First-principles data

| compound | symmetry | case | functional | result |
|---|---|---|---|---|
| LiNiO7P2 | #5 | +1.6% biaxial strain in the (100) plane, other dimensions held | r²SCAN | ⟨dNN⟩ 1.608 Å; d_min(Ni–first shell) 1.909 Å; largest Ni–ligand distance in the first coordination shell 2.139 Å |
| HfTaV4N6 | P3m1 | -1.6% biaxial strain in the (10-10) plane | r²SCAN | average DOS within approximately ±0.4 eV of the Fermi level 0.633 states/eV per atom; strain-induced change in total energy 5.177 meV atom⁻¹; mean in-plane stress (negative in compression) -3.548 GPa |
| CPH6F | - | atomically thin sheet | LDA | hole effective mass (harmonic mean over directions) 2.954 m_0 |
| CoCuNiPt | #47 | +1.5% biaxial strain in the (100) plane | LDA | a-axis length 3.496 Å; lattice parameter b 3.646 Å; cell length c 3.669 Å; theoretical density 13.36 g/cc; ⟨dNN⟩ 2.526 Å; d_min(Ni–first shell) 2.526 Å |